{"compound": "Gd₆CoPt₇", "space_group": "R3̄", "method": "PBE+U", "magnetic moment [μB/atom]": 3.0}
{"compound": "ZrSe₃", "space_group": "Cmcm", "method": "r²SCAN+D3(BJ)", "unit-cell parameter a [angstrom]": 5.426, "b-axis length [angstrom]": 19.09, "unit-cell edge length c [angstrom]": 3.760, "ρ [g/cm3]": 5.595, "mean nearest-neighbour distance [angstrom]": 2.540, "shortest center-to-vertex distance in the Zr coordination polyhedron [angstrom]": 2.732}
{"compound": "LiMgPtBi", "space_group": "F4̄3m", "system": "cell parameters taken from LiMgPtSb", "method": "LAK", "D(E) averaged from about 0.2 eV below to about 0.2 eV above E_F [states/eV per atom]": 0.136}
{"compound": "L12 UIn₃", "method": "LDA", "D(E) averaged from about 0.4 eV below to about 0.4 eV above E_F [states/eV per atom]": 1.644, "maximum site-projected spin moment [μ_B]": 2.345, "observed": "ordered moment = 1 μB (AuCu3 type, for U, neutron diffraction or Mössbauer)"}